Simulation summary

| compound | symmetry | system | functional | e²qQ/h of ²⁷Al [MHz] | site spin magnetisation (Voronoi-cell integration) [electrons] |
|---|---|---|---|---|---|
| wurtzite AlN | P63mc | Be on Al's site next to Li on Al's site, charge -1, spin 1, about C1 symmetry, nucleus: Al with 4 N at 1.87 to 1.91 Å, 4.58 Å from the atom with the most spin | DD-PBE0 on HSE06 geometries | 5.39 | -0.003 |